1. tetragonal Pb<sub>3</sub>O<sub>4</sub>, Nb<sub>Pb</sub> defect (6-fold site), 1 in 12: B3LYP (remark: doubtful: the run may have ended in a false, metastable or unconverged electronic or spin state) calculated largest gap near E<sub>F</sub> 0.768 eV, calculated occupied-unoccupied gap 0.000 eV, net spin magnetisation per cell 0.000 μ_B, largest atomic spin magnetic moment 0.000 μ_B [experiment: undoped Pb3O4 (red lead, P42/mbc): band gap 2.14 eV]
2. SrCo<sub>2</sub>Ga<sub>2</sub> (space group I4/mmm), Co<sub>Ga</sub><sup>×</sup> defect, 25-atom cell, from the pure elements: r²SCAN defect formation enthalpy ΔH<sub>f</sub> 1.06 eV
3. TiV<sub>2</sub>Mo (space group Fm-3m), (1 1 0) surface plane, 8.6 Å film: DFT-LDA workfunction 4.24 eV
4. K<sub>4</sub>W<sub>2</sub>OCl<sub>10</sub> (space group I4/mmm), V<sub>Cl</sub><sup>×</sup> defect (3-fold site), 34-atom cell: r²SCAN average DOS within approximately ±0.4 eV of the Fermi level 0.639 states/eV per atom
5. Sn<sub>2</sub>AsTe (space group P-3m1), Sn<sub>As</sub><sup>×</sup> defect (site 1 of 2), 36-atom cell: r²SCAN average DOS within approximately ±0.4 eV of the Fermi level 0.394 states/eV per atom
6. Ir<sub>2</sub>In<sub>3</sub> (space group P-3m1), (0001) surface plane, 22.0 Å film: r²SCAN average DOS within approximately ±0.2 eV of the Fermi level 0.529 states/eV per atom
7. Bi<sub>4</sub>SO<sub>3</sub>Te<sub>2</sub> (space group C222): HSE (remark: doubtful: it includes the strain energy of another functional's geometry) ΔH<sub>f</sub> -0.57 eV per atom
8. InGa4BAs6 (space group P-4m2), neutral As vacancy (next to 4 Ga), 24-atom cell: r²SCAN average outward displacement of the defect's nearest neighbors -0.176 angstrom, greatest distance moved by any host atom 0.738 angstrom
9. Mg<sub>3</sub>RhCu<sub>2</sub> (space group P-3m1), (10-10) surface plane, 3.8 Å film: HSE (remark: doubtful: it includes the strain energy of another functional's geometry) surface energy γ 1.17 J/m^2
10. TiNb<sub>3</sub>Ni<sub>4</sub> (space group I4mm): GGA-PBEsol speed of sound (longitudinal, polycrystalline) 5.966 km/s, aggregate shear-wave velocity V<sub>S</sub> 2.991 km/s, Debye temperature from elastic constants 416.0 K
11. Nb<sub>2</sub>WMo<sub>3</sub> (space group Cmmm), (0 1 0) surface plane, 20.2 Å film: HSE calculated bandgap 0.00 eV
12. Zr<sub>2</sub>N<sub>2</sub>O (space group C2/m), (0 1 0) surface plane, 4.3 Å film: HSE ionization potential (IP) 5.39 eV
13. AgHS (space group Ama2), (1 1 0) surface plane, 10.8 Å film: r²SCAN surface energy γ 0.15 J/m^2
14. Cu<sub>2</sub>C<sub>3</sub>S<sub>3</sub> (space group P-1), Ru<sub>Cu</sub> defect (site 2 of 3), 25% Ru: HSE average DOS within approximately ±0.4 eV of the Fermi level 0.201 states/eV per atom
15. TiRh<sub>5</sub> (space group Cmmm), (1 0 0) surface plane, 7.6 Å film: BLYP workfunction 4.45 eV
16. Mn3IrSi (space group P213), (001) surface, 12.5 Å film: GAM average DOS within approximately ±0.2 eV of the Fermi level 0.856 states/eV per atom, spin polarization near E<sub>F</sub> -20.83 %, largest atomic spin magnetic moment 4.024 μ_B
17. Nb<sub>2</sub>RuCo<sub>3</sub> (space group P6<sub>3</sub>/mmc): r²SCAN a 4.764 angstrom, c 8.246 angstrom, density ρ 9.500 g/cc, average nearest-neighbor distance ⟨d<sub>NN</sub>⟩ 2.508 angstrom, shortest interatomic distance 2.311 angstrom
18. Zr<sub>4</sub>Ni<sub>7</sub>Ge<sub>6</sub> (space group Im-3m): r²SCAN+rVV10 average DOS within approximately ±0.4 eV of the Fermi level 0.755 states/eV per atom
19. NbWV<sub>2</sub>S<sub>8</sub> (space group P3m1), O<sub>i</sub><sup>×</sup> defect, 36-atom cell, from the pure elements: r²SCAN+rVV10 (remark: doubtful: it includes the strain energy of another functional's geometry) defect formation enthalpy ΔH<sub>f</sub> -0.08 eV
20. U<sub>2</sub>Rh<sub>2</sub>In (space group P4/mbm), V<sub>In</sub><sup>×</sup> defect, 30-atom cell: GGA-PBEsol average outward displacement of the defect's nearest neighbors 0.045 angstrom, greatest distance moved by any host atom 0.089 angstrom
21. Sn3Ge5C2 (space group Imm2): r²SCAN a 3.866 angstrom, cell parameter along the b axis 3.886 angstrom, c 28.18 angstrom, density ρ 5.829 g/cc, average nearest-neighbor distance ⟨d<sub>NN</sub>⟩ 2.326 angstrom, shortest interatomic distance 2.180 angstrom
22. Ta<sub>2</sub>NbWC<sub>2</sub> (space group P3m1), (11-20) surface plane, 7.7 Å film: r²SCAN+SOC (remark: doubtful: it includes the strain energy of another functional's geometry) surface energy γ 3.56 J/m^2
23. Zr<sub>2</sub>NiP<sub>2</sub> (space group P6<sub>3</sub>/mmc), (11-20) surface plane, 3.7 Å film: HSE (remark: doubtful: it includes the strain energy of another functional's geometry) surface energy γ 1.89 J/m^2
24. Ca2Ag5Zn5 (space group Pmmm), neutral Ca vacancy (next to 10 Ag and 8 Zn), 24-atom cell, from the pure elements: PET-OMat-S (machine-learned potential) defect formation enthalpy ΔH<sub>f</sub> 2.43 eV